DFT results

Task: estimate the HSE result for Be on Zr's site in ZrO2 (space group P42/nmc).
Answer: no-phonon line energy for electron trapping by the defect in charge state +4 4.65 eV, Franck–Condon shift for electron capture at charge +4 1.62 eV, avg. phonon energy (e⁻ capture at q = +4) 116 meV, classical nonradiative multiphonon (NMP) barrier for electron capture in charge state +4 1.42 eV, free-to-bound emission peak (radiative electron capture, initial q = +4) 3.03 eV and PL FWHM (300 K, electron capture, initial charge +4) 1.03 eV

Task: estimate the DD-RSH-CAM result for a substitutional Er impurity at the Si site in zinc-blende Ge0.5Si0.5 (space group #216) (remark: not converged with the cell's size; a charge may not be stable; this method missed its lab check on levels).
Answer: no-phonon line energy for electron trapping by the defect in charge state 0 0.66 eV, Franck–Condon shift for electron capture at charge 0 0.31 eV, avg. phonon energy (e⁻ capture at q = 0) 16 meV, lower bound on the Huang–Rhys factor S for electron capture in charge state 0 19.7, classical nonradiative multiphonon (NMP) barrier for electron capture in charge state 0 0.10 eV and free-to-bound emission peak (radiative electron capture, initial q = 0) 0.35 eV

Q: What does r2SCAN with HSE06 band edges give for Cr at an interstitial site in beta-silicon nitride (remark: a lower state may be missing)?
A: The no-phonon line energy for electron trapping by the defect in charge state +2 is 3.99 eV, the Franck–Condon shift for electron capture at charge +2 is 0.90 eV, the avg. phonon energy (e⁻ capture at q = +2) is 67 meV, the classical nonradiative multiphonon (NMP) barrier for electron capture in charge state +2 is 2.64 eV and the PL FWHM (300 K, electron capture, initial charge +2) is 0.63 eV.

Q: What does r2SCAN with HSE06 band edges give for a substitutional P impurity at the Nb site in rhombohedral lithium niobate (space group #161)?
A: The no-phonon line energy for electron trapping by the defect in charge state +2 is 3.02 eV, the Franck–Condon shift for electron capture at charge +2 is 2.30 eV, the avg. phonon energy (e⁻ capture at q = +2) is 26 meV, the lower bound on the Huang–Rhys factor S for electron capture in charge state +2 is 90.1 and the classical nonradiative multiphonon (NMP) barrier for electron capture in charge state +2 is 0.06 eV.